Calculated properties

Compound & Symmetry & Case & Method & Remark & C$_{Q}$(⁹¹Zr) [MHz] & Voronoi atomic spin population ρ [electrons] \\
\hline
monoclinic ZrO$_{2}$ & - & interstitial hydrogen atom complexed with silicon substituting for zirconium, charge 0, spin 1/2, about C1 symmetry, nucleus: Zr with 7 O at 2.04 to 2.27 Å, 3.37 Å from the atom with the most spin & PBEsol on HSE06 geometries & this charge is never the stable one & -15.2 & 0.010 \\
HfZrO4 & Pc & Al on Zr's site next to Ga on Hf's site, polar orthorhombic phase, Hf and Zr in alternate (001) planes, charge -1, spin 1/2, about C1 symmetry, nucleus: Zr with 7 O at 2.01 to 2.42 Å, 2.42 Å from the atom with the most spin & PBEsol on HSE06 geometries & this charge is never the stable one & -33.0 & -0.009 \\